formula & space group & case & functional & remark & result \\
\hline
wurtzite zinc monoxide & #186 & Au on the Zn site, total magnetic moment 1 μB for q = 0 and 0 μB for q = -1 & HSE & - & configuration coordinate displacement ΔQ for the 0/-1 transition 3.88 amu^½ Å; maximum ionic displacement between the 0 and -1 charge states 0.26 angstrom \\
α-cristobalite SiO₂(101) with a single-silanol surface concentration of 4.9 × 10¹⁴ cm⁻² & - & reaction O-AlEt2* + OH → O-AlEt(CH2CH2)* + H2O (hydrogen abstraction by a radical; following O-H* + AlEt3 → O-AlEt2* + C2H6; the grafted Al is bonded to one O and one OH of the surface), calculated in a cell of 1.63 square nanometers & r²SCAN+rVV10 & - & change in outward dipole moment per cell from the pre-reaction to the post-reaction surface (any gaseous product removed) -0.08 e Å \\
a-InGaZnO₄ (6.9 OH/nm²) & - & band of the O-H stretch of OH bonded to Ga and In (one mode per cell) at the reacting site after the step O-HfCl3* + H2O → O-HfCl2(OH)* + HCl (earlier: HfCl4 binds at O-H and loses Cl as HCl), cell covering 1.2 square nanometres & r²SCAN+rVV10 & one small patch, and a learned potential made the glass; other bonds also changed, which the equation doesn't show; the product may have lower forms & average bond length for the stretching mode 0.967 angstrom; Cartesian interatomic force constant along the bond 48.1 eV/Å² \\
ScBr₂* → ScBr* + Br* on the Sc/Si-terminated ScSi(010) surface (lattice constants c < a < b) & - & - & harmonic transition-state theory on rev-vdW-DF2 & this method missed its lab check on barriers & log10 of the forward rate constant in s⁻¹ at 200 °C 0.5; log10 of the forward rate constant in s⁻¹ at 300 °C 2.6; log10 of the forward rate constant in s⁻¹ at 400 °C 4.1; log10 of the reverse rate constant in s⁻¹ at 300 °C, per site at unit coverages 8.7 \\
HfSe₂ under SnSSe (Se-Sn-S from the bottom), AbC CaB-stacked bilayer & - & bottom-up stacking notation, uppercase anions, strained into a commensurate 1×1 cell & HSE06-D3(BJ) on r²SCAN+rVV10 geometries & not checked against measurements; sensitive to the layer spacing, which this method didn't relax & total energy referenced to the AbC AbC stacking order 128.42 meV per unit cell \\
in-plane Bi diffusion along the coincidence interface between Cu(111) and Si-terminated 3C-SiC(111) & - & 13:9 coincidence cell, rotation angle 13.9°, SiC strained by -1.4% and -1.4% & r²SCAN & this method missed its lab check; an idealized interface & Em(Bi_Cu–V_Cu) along [1̄01] 1.23 eV; Em(Bi_Cu–V_Cu) along [12̄1] 1.23 eV \\
diffusion of the interstitial Cu along the Σ5 (210)[001] symmetric tilt grain boundary in rock-salt TiN & - & - & GGA-PBEsol & not checked against measurements & energy of the defect at the boundary minus that of the same defect in bulk TiN -6.98 eV \\
IM3 in the aqueous-phase attack of H₃PO₄ on the Zr-O bond of Zr(OH)F₂-OZr(OH)₃ (ZrO₂ cluster model) & - & 3 further explicit waters, etchant at 1 mol/L, a path on which the metal first binds the new group; at this point: with the bond whole and a new group other than water on the metal & ωB97M-V/SMD//B3LYP-D4 & - & Zr-O Wiberg bond order (bond to the leaving group) 0.48; q_IAO(central Zr) 1.83 e; partial charge on the leaving oxygen from intrinsic atomic orbital analysis -0.82 e \\
single Ag dopant replacing a host atom 4.6 Å under the Mo(100) surface & - & - & rev-vdW-DF2 & - & height h of Ag above the top atoms of the bare surface -4.60 angstrom; off-center displacement of Ag 0.01 angstrom; shortest Ag–Mo distance 2.78 angstrom; Ag Bader charge -0.61 e; largest atomic displacement in the host lattice 0.07 angstrom \\
amorphous Ga-Zn-O with Ga:Zn = 2:1 & - & O atom (bonded to 2 Ga and 2 Zn; 3.81 Å from the defect) at an O vacancy with one H 2.6 Å away (charge -1; as H on metal; the missing O was bonded to 3 Ga; the metals nearest to the vacant site are Ga at 1.4 Å, Ga at 1.6 Å, Ga at 2.2 Å, Ga at 3.4 Å and Zn at 3.4 Å) & LAK on r²SCAN geometries & such values missed their lab check; a learned potential made the glass; metals trap two of the electrons & C_Q(¹⁷O) 3.46 MHz \\
amorphous 1:3:2 indium-gallium-zinc oxide & - & O atom (bonded to 2 Ga and 1 Zn at 1.83 to 1.97 Å), pristine, quenched model 6 & r²SCAN & such values missed their lab check; a learned potential made the glass & C_Q(¹⁷O) 4.68 MHz; electric field gradient asymmetry parameter 0.41 \\
hydroxylated m-ZrO₂(001) with 7.5 bridging OH/nm² & - & band of the Zr-O stretch of O bonded to Mo and Zr (one mode per cell) at the reacting site after the step O-H* + MoO2Cl2 → O-MoO2Cl* + HCl, cell covering 1.1 square nanometres & r²SCAN+rVV10 & not checked against measurements; the product may have lower forms; less sure, as it couples to atoms that were held & per-cell infrared absorption intensity for light polarized normal to the surface 2.4 km/mol \\